Compound  Space group  System  Method  Theoretical electronic band gap [eV]  lab value
intermetallic Sr4CaZn  P4/mmm  -3.6% equibiaxial strain in (001)  HSE06  0.00  -
Ga6N2P3Sb  Pm  -  LDA  0.00  -
ZnGa2AsPO7  R3  -  sX-LDA  3.63  -
cadmium sulfide  P3m1  -  WC  0.99  CdS (phase not stated): band gap 2.4 eV (bulk crystal)